{"formula": "GaAs(100)/BaTe₃(001)", "xc": "r²SCAN+rVV10 with HSE06 band edges", "valence band offset Ev(GaAs) − Ev(BaTe₃) [eV]": 0.488, "conduction band offset Ec(GaAs) − Ec(BaTe₃) [eV]": 0.411}
{"formula": "Au(111) on Mo2C(111) (ζ-Fe2N structure)", "xc": "r²SCAN+rVV10", "work of separation W_sep [J m⁻²]": 2.84, "adhesion work (no more than twice the surface energy of the metal) [J m⁻²]": 2.45, "θc [deg]": 0, "interface distance d_int [Å]": 1.67}